First-principles data

At the r2SCAN+rVV10 level, the reaction MoOCl4 → MoOCl3* + Cl* on amorphous HfO2 film surface with an areal OH density of 6.7/nm² (1.19 nm² surface unit cell) (remark: this method missed its lab check on barriers; a lower path may exist; a proton moves first, over the path's highest saddle; one patch of a glass that a learned potential made) shows a transition-state energy of a proton's move on adsorption (relative to the separated reactants) of -0.42 eV.